Compound  System  Method  Remark  Result
wurtzite ZnO with Mg on 16.7% of the cation sites  (0001) film at -2% biaxial strain, one quasi-random Zn40Mg8O48 cell, single domain  LDA  not checked against measurements  elastic constant C11 221 GPa; elastic constant C12 141 GPa; elastic constant C13 128 GPa; elastic constant C33 269 GPa; elastic constant C44 35 GPa
wurtzite AlN with 25% B on the cation sublattice, the B atoms occupying only every other basal plane  Al36B12N48 periodic cell, no epitaxial constraint, relaxed lattice, free of domain walls  r2SCAN  not checked against measurements  elastic constant C11 395 GPa; elastic constant C12 133 GPa; elastic constant C13 119 GPa; elastic constant C33 429 GPa; elastic constant C44 131 GPa
Hf0.5Zr0.5O2 (polar orthorhombic, No. 29) doped with Lu and Nb on 12.5% and 12.5% of the cation sites respectively  zero stress, single Hf12Zr12Lu4Nb4O64 SQS, single domain, axis 1 ∥ long axis, axis 3 ∥ P (fluorite reference)  LDA  not checked against measurements  elastic constant C11 391 GPa; elastic constant C22 389 GPa; elastic constant C33 368 GPa; elastic constant C23 131 GPa; elastic constant C13 123 GPa; elastic constant C12 159 GPa
polar orthorhombic (Pca21) HfO2 with Sr on 3.12% of the cation sites and compensating vacancies on 1.56% of the O sites  stress-free, one quasi-random Hf31SrO63 cell, single domain, axis 1 the long one and 3 along the polarization as counted from fluorite  r2SCAN  not checked against measurements  elastic constant C11 367 GPa; elastic constant C22 389 GPa; elastic constant C33 389 GPa; elastic constant C23 126 GPa; elastic constant C13 108 GPa; elastic constant C12 139 GPa
Mg-Ta co-doped wurtzite AlN with 25% Mg and 12.5% Ta on the cation sites  (0001) monodomain film, in-plane biaxial strain -1%, a single quasi-random Al30Mg12Ta6N48 configuration  LDA  not checked against measurements  elastic constant C11 310 GPa; elastic constant C12 143 GPa; elastic constant C13 118 GPa; elastic constant C33 245 GPa; elastic constant C44 84 GPa
wurtzite AlN with Zn on 25% of the cation sites and Ti on 25% of the cation sites  stress-free, one quasi-random Al24Zn12Ti12N48 cell, single domain  r2SCAN  not checked against measurements  elastic constant C11 310 GPa; elastic constant C12 138 GPa; elastic constant C13 124 GPa; elastic constant C33 269 GPa; elastic constant C44 87 GPa
In-Y co-doped wurtzite AlN with 4.17% In and 4.17% Y on the cation sites  σ = 0, monodomain, single SQS configuration, Al44In2Y2N48  LDA  not checked against measurements  elastic constant C11 361 GPa; elastic constant C12 143 GPa; elastic constant C13 117 GPa; elastic constant C33 338 GPa; elastic constant C44 105 GPa
Sr-doped polar orthorhombic Hf0.5Zr0.5O2 (Pca2₁) with Sr on 3.12% of cation sites and charge-compensating vacancies on 1.56% of O sites  one Zr16Hf15SrO63 quasi-random supercell as a single-domain (111) film, equibiaxial strain of +3%, Voigt axes set with 1 on the long axis and 3 on the polarization vector counted from the fluorite structure  LDA  not checked against measurements  elastic constant C11 289 GPa; elastic constant C22 369 GPa; elastic constant C33 372 GPa; elastic constant C23 118 GPa; elastic constant C13 90 GPa; elastic constant C12 115 GPa
Sc-doped polar orthorhombic Hf0.25Zr0.75O2 (Pca2₁) with Sc on 6.25% of cation sites and charge-compensating vacancies on 1.56% of O sites  zero stress, single Zr23Hf7Sc2O63 SQS, single domain, axis 1 ∥ long axis, axis 3 ∥ P (fluorite reference)  r2SCAN  not checked against measurements  elastic constant C11 351 GPa; elastic constant C22 384 GPa; elastic constant C33 386 GPa; elastic constant C23 127 GPa; elastic constant C13 105 GPa; elastic constant C12 137 GPa
Ca-Ti co-doped wurtzite AlN with 16.7% Ca and 16.7% Ti on the cation sites  (0001) monodomain film, in-plane biaxial strain 0%, a single quasi-random Al32Ca8Ti8N48 configuration  LDA  not checked against measurements  elastic constant C11 286 GPa; elastic constant C12 140 GPa; elastic constant C13 121 GPa; elastic constant C33 230 GPa; elastic constant C44 83 GPa
wz-AlN with a cation-site Sc concentration of 33.3%  (0001) monodomain film, in-plane biaxial strain -2%, a single quasi-random Al32Sc16N48 configuration  r2SCAN  not checked against measurements  elastic constant C11 331 GPa; elastic constant C12 161 GPa; elastic constant C13 135 GPa; elastic constant C33 268 GPa; elastic constant C44 88 GPa
Zn-Ti co-doped wurtzite AlN with 16.7% Zn and 16.7% Ti on the cation sites  (0001) monodomain film, in-plane biaxial strain -3%, a single quasi-random Al32Zn8Ti8N48 configuration  r2SCAN+rVV10  not checked against measurements  elastic constant C11 380 GPa; elastic constant C12 177 GPa; elastic constant C13 131 GPa; elastic constant C33 383 GPa; elastic constant C44 82 GPa
polar orthorhombic (space group No. 29, Pca2_1) ZrO2 containing Mo on 6.25% of cation sites and compensating cation-site vacancies on 3.12% of cation sites  zero stress, single Zr29Mo2O64 SQS, single domain, axis 1 ∥ long axis, axis 3 ∥ P (fluorite reference)  HSE06  not checked against measurements  elastic constant C11 237 GPa; elastic constant C22 323 GPa; elastic constant C33 323 GPa; elastic constant C23 96 GPa; elastic constant C13 52 GPa; elastic constant C12 78 GPa
Nd-doped polar orthorhombic ZrO2 (Pca2₁) with Nd on 6.25% of cation sites and charge-compensating vacancies on 1.56% of O sites  one Zr30Nd2O63 quasi-random supercell as a single-domain (111) film, equibiaxial strain of 0%, Voigt axes set with 1 on the long axis and 3 on the polarization vector counted from the fluorite structure  PBEsol  not checked against measurements  elastic constant C11 338 GPa; elastic constant C22 352 GPa; elastic constant C33 347 GPa; elastic constant C23 120 GPa; elastic constant C13 109 GPa; elastic constant C12 137 GPa
polar orthorhombic (Pca21) ZrO2 with La on 12.5% of the cation sites and compensating vacancies on 3.12% of the O sites, with the dopants filling adjacent cation planes in turn, normal to the polar phase's a axis  stress-free, Zr28La4O62 cell, single domain, axis 1 the long one and 3 along the polarization as counted from fluorite  r2SCAN+rVV10  not checked against measurements; a more distorted form of the stress-free polar phase is lower  elastic constant C11 274 GPa; elastic constant C22 321 GPa; elastic constant C33 356 GPa; elastic constant C23 124 GPa; elastic constant C13 103 GPa; elastic constant C12 117 GPa
Cd-doped polar orthorhombic ZrO2 (Pca2₁) with Cd on 9.38% of cation sites and charge-compensating vacancies on 4.69% of O sites  zero stress, single Zr29Cd3O61 SQS, single domain, axis 1 ∥ long axis, axis 3 ∥ P (fluorite reference)  r2SCAN+rVV10  not checked against measurements; the polar phase is strongly distorted  elastic constant C11 284 GPa; elastic constant C22 369 GPa; elastic constant C33 369 GPa; elastic constant C23 138 GPa; elastic constant C13 102 GPa; elastic constant C12 130 GPa
Zn-Zr co-doped wurtzite GaN with 16.7% Zn and 16.7% Zr on the cation sites  (0001) monodomain film, in-plane biaxial strain -2%, a single quasi-random Ga32Zn8Zr8N48 configuration  r2SCAN  not checked against measurements  elastic constant C11 309 GPa; elastic constant C12 152 GPa; elastic constant C13 120 GPa; elastic constant C33 309 GPa; elastic constant C44 69 GPa
wurtzite AlN with Ca on 8.33% of the cation sites and Hf on 8.33% of the cation sites  (0001) film at 0% biaxial strain, one quasi-random Al40Ca4Hf4N48 cell, single domain  PBEsol  not checked against measurements  elastic constant C11 309 GPa; elastic constant C12 135 GPa; elastic constant C13 116 GPa; elastic constant C33 265 GPa; elastic constant C44 93 GPa
Zn-doped polar orthorhombic ZrO2 (Pca2₁) with Zn on 3.12% of cation sites and charge-compensating vacancies on 1.56% of O sites  one Zr31ZnO63 quasi-random supercell as a single-domain (111) film, equibiaxial strain of +2%, Voigt axes set with 1 on the long axis and 3 on the polarization vector counted from the fluorite structure  r2SCAN+rVV10  not checked against measurements  elastic constant C11 269 GPa; elastic constant C22 355 GPa; elastic constant C33 363 GPa; elastic constant C23 113 GPa; elastic constant C13 75 GPa; elastic constant C12 96 GPa
Al0.67Sc0.33N (wurtzite), Ti content 6.25% of cation sites, compensating cation vacancies 2.08% of cation sites  σ = 0, monodomain, single SQS configuration, Al28Sc16Ti3N48  PBEsol  not checked against measurements  elastic constant C11 284 GPa; elastic constant C12 160 GPa; elastic constant C13 134 GPa; elastic constant C33 142 GPa; elastic constant C44 110 GPa
La-doped polar orthorhombic Hf0.5Zr0.5O2 (Pca2₁) with La on 6.25% of cation sites and charge-compensating vacancies on 1.56% of O sites  one Hf15Zr15La2O63 quasi-random supercell as a single-domain (001) film, equibiaxial strain of -3%, Voigt axes set with 1 on the long axis and 3 on the polarization vector counted from the fluorite structure  r2SCAN  not checked against measurements  elastic constant C11 420 GPa; elastic constant C22 361 GPa; elastic constant C33 396 GPa; elastic constant C23 155 GPa; elastic constant C13 147 GPa; elastic constant C12 188 GPa
polar orthorhombic (Pca21) ZrO2 with Gd on 6.25% of the cation sites and Nb on 6.25% of the cation sites  stress-free, one quasi-random Zr28Gd2Nb2O64 cell, single domain, axis 1 the long one and 3 along the polarization as counted from fluorite  HSE06  not checked against measurements  elastic constant C11 318 GPa; elastic constant C22 388 GPa; elastic constant C33 382 GPa; elastic constant C23 126 GPa; elastic constant C13 92 GPa; elastic constant C12 121 GPa
wz-GaN with a cation-site B concentration of 16.7%  (0001) monodomain film, in-plane biaxial strain +1%, a single quasi-random Ga40B8N48 configuration  LDA  not checked against measurements; linear only in small strains  elastic constant C11 386 GPa; elastic constant C12 129 GPa; elastic constant C13 109 GPa; elastic constant C33 411 GPa; elastic constant C44 112 GPa
Er-doped polar orthorhombic ZrO2 (Pca2₁) with Er on 6.25% of cation sites and charge-compensating vacancies on 1.56% of O sites  one Zr30Er2O63 quasi-random supercell as a single-domain (001) film, equibiaxial strain of -2%, Voigt axes set with 1 on the long axis and 3 on the polarization vector counted from the fluorite structure  LDA  not checked against measurements  elastic constant C11 428 GPa; elastic constant C22 388 GPa; elastic constant C33 410 GPa; elastic constant C23 152 GPa; elastic constant C13 153 GPa; elastic constant C12 211 GPa